Σ3 (22-1)/(001)[1-10] asymmetric tilt grain boundary in L12 Al3Sc / DFT-r2SCAN / shortest Al–Al interatomic distance 2.52 Å / shortest Al–Sc interatomic distance 2.80 Å / shortest Sc–Sc interatomic distance 3.68 Å